First-principles data

- NiAl bicrystal (CsCl structure type) with Ni atoms replaced by S at its Σ9 (221)[1-10] symmetric tilt boundary, 1.35 at/nm² of solute: RPBE (remark: not checked against measurements; a lower structure may exist) segregation energy relative to the equivalent site in bulk NiAl (negative if bound), most stable site -1.03 eV